DFT results

r²SCAN+rVV10 with HSE06 band edges run on P21/c La2SiO5(100) on P21/c LaVO4(001) finished: valence offset (film less substrate) = 1.19 eV, conduction offset (film less substrate) = 2.31 eV
r²SCAN+rVV10 with HSE06 band edges run on Pnma Mg2SiO4 (101)/Pmc21 AlInN2 (100) [wurtzite (11-20)] heterojunction finished: valence offset (film less substrate) = -1.91 eV, conduction offset (film less substrate) = 2.35 eV
r²SCAN+rVV10 with HSE06 band edges run on Fm-3m NaCl (110)/R-3c LaAlO3 (11-20) heterojunction, fit 3 finished: valence offset (film less substrate) = -0.139 eV, conduction offset (film less substrate) = 1.30 eV
r²SCAN+rVV10 with HSE06 band edges run on F-43m SiC (110)/Pnma LaYO3 (001) heterojunction finished: valence offset (film less substrate) = 1.87 eV, conduction offset (film less substrate) = -2.26 eV
r²SCAN+rVV10 with HSE06 band edges run on Pnma SrHfO3(010) on Pa-3 RuS2(100) finished: valence offset (film less substrate) = -1.23 eV, conduction offset (film less substrate) = 2.76 eV
r²SCAN+rVV10 with HSE06 band edges run on P42/mnm ZnF2(100) on Pca21 Bi2MoO6(100) finished: valence offset (film less substrate) = -1.65 eV, conduction offset (film less substrate) = 1.46 eV
r²SCAN+rVV10 with HSE06 band edges run on P2/c GdTaO4 (010)/P-3m1 CaMg2N2 (0001) heterojunction (remark: 4f levels left out) finished: valence offset (film less substrate) = -4.01 eV, conduction offset (film less substrate) = -1.71 eV
r²SCAN+rVV10 with HSE06 band edges run on I4/mmm Bi2O2Se (101)/P21/m PbTi3O7 (001) heterojunction finished: valence offset (film less substrate) = 0.497 eV, conduction offset (film less substrate) = -1.84 eV